Q: What does DFT-r2SCAN give for hexagonal CaIn2N2 (space group P63/mmc)?
A: The m_h* along the lightest direction is 0.17 mₑ, the maximum eigenvalue of the hole effective-mass tensor is 3.05 mₑ, the DOS effective mass m_d* for holes is 1.96 mₑ, the energy separation between the highest and second-highest valence bands at the VBM k-point is 0.57 eV, the minimum VB1–VB2 splitting over states near the VBM is 0.43 eV and the splitting between the spin-up and spin-down valence band maxima is 0.00 eV.